| formula | space group | functional | mass density [g/cc] | energy above the convex hull of competing phases [meV atom⁻¹] | cohesive energy (E_coh) [eV/atom] |
|---|---|---|---|---|---|
| monoclinic Ag4CdSi2S7 | No. 9 | r2SCAN | 4.49 | 5 | 3.57 |